Computed values

NiSi(010) (Pnma, b < a and b < c) with 10.6 S atoms per nm² adsorbed on the clean surface (1.13 nm^2 surface supercell) was studied in r2SCAN+rVV10 (remark: a rebuilt layer, which a real surface needn't reach; from a provisional projection; the starting surface has a lower form), where its mean S-Si ICOHP for added S bonded to 2 Si equals -6.39 eV and its mean S-Si bond order (ICOBI) for added S bonded to 2 Si equals 0.90.